compound  system  theory  r(Cl-La) at the TS, bond formed [Å]  r(Sn-F) at the TS, bond formed [Å]  Sn-Cl separation at the saddle point (bond broken in the reaction) [Å]  lower bound on the imaginary frequency of the transition state [cm⁻¹]
LaF3(0001)  ligand transfer F* + SnCl4 → Cl* + SnFCl3, which hands Cl to a top La atom (originally bonded to 9 F), 1.33 nm² cell  r²SCAN+rVV10  2.71  2.24  3.24  57